Calculated properties

At the r2SCAN+rVV10 level, a Co substitutional on Ir in rhombohedral La-Ir-Al compound LaIrAl2 (R3m) (1 of 16 replaced) shows a DOS near E_F (about ±0.4 eV) of 0.641 states/eV per atom.

At the DFT (PBEsol) level, an Al substitutional on Cr (4-fold site) in cubic Cr23C6 (chromium carbide) (Fm-3m) (1 of 23 replaced) shows a DOS near E_F (about ±0.4 eV) of 0.887 states/eV per atom.

At the HSE12s level, Au12AgIn3 (Amm2) shows a DOS near E_F (about ±0.4 eV) of 0.248 states/eV per atom.

According to HSEsol, monoclinic Sc-Ag-Zn compound ScAg8Zn2 (C2/m) has a DOS near E_F (about ±0.4 eV) of 0.244 states/eV per atom.

According to HSE06 hybrid DFT, monoclinic Ba-Ag-Ga compound Ba6Ag5Ga (C2/m) has a DOS near E_F (about ±0.4 eV) of 0.695 states/eV per atom.

At the r2SCAN meta-GGA level, a neutral Cu vacancy (site 2 of 2) in AgCu6In (P-6m2) (24-atom cell) shows a DOS near E_F (about ±0.4 eV) of 0.272 states/eV per atom.

At the r2SCAN meta-GGA level, a Cu substitutional on vanadium in alpha-Sr2VO4 (I4/mmm) (1 of 5 replaced) shows a DOS near E_F (about ±0.4 eV) of 0.193 states/eV per atom, a spin polarization around the Fermi energy of 74.41 %, a net spin magnetization integrated over the cell of 3 μB and a largest local magnetic moment (spin contribution) of 0.658 μB.

According to DFT-LDA, Ga substituting for In in Mg4Ag3In (P4/mmm) (1 in 4) has a DOS near E_F (about ±0.4 eV) of 0.265 states/eV per atom.